Simulation summary

With LAK on r²SCAN geometries, we obtain for tellurium-doped diamond (Fd-3m, 0.781% of C sites substituted, 1.4×10²¹ cm⁻³) (ordered neutral dopants, r2SCAN lattice parameters of the pristine host, site symmetry 3m, spin-orbit coupling neglected) (remark: not checked against measurements; another form is close in energy, and other methods may prefer it) a theoretical mean energy of the Te p level in the gap (above the valence band edge) of 3.93 eV, a theoretical bottom of the Te p level in the gap (above the valence band edge) of 3.65 eV, a theoretical top of the Te p level in the gap (above the valence band edge) of 4.10 eV, a filling of the Te p level in the gap of 100 % and a share on Te of the Te p level in the gap of 36 %.